Computed values

We ran HSE06 on AlZn₂AuY₄ (R3̄m) (remark: doubtful: it includes the strain energy of another functional's geometry) and found that its enthalpy of formation is -0.56 eV per atom. We ran TM on Ga2AlAsSb2 (P3m1) (remark: doubtful: the cell isn't fully relaxed) and found that its V/N is 26.5 A^3/atom. When PdSnSb2 (Cmmm) is calculated with LDA, the density of electronic states g(E) within roughly 0.2 eV on either side of the Fermi level is 0.548 states/eV per atom and the average band velocity magnitude at EF is 7.822 10⁵ m/s. When YSH (P6₃/mmc) is calculated with PBEsol, the mass per unit volume is 4.630 g/cm^3, the average nearest-neighbor distance is 2.372 angstrom, the cell parameter a is 3.721 angstrom, the lattice constant c is 7.297 angstrom and the mean Y-site bond distance (CN = 3) is 2.148 angstrom.